{"compound": "Se₃TeWZr", "space_group": "P3m1, no. 156", "method": "SCAN", "remark": "doubtful: it includes the strain energy of another functional's geometry", "formation energy [eV/atom]": -0.72}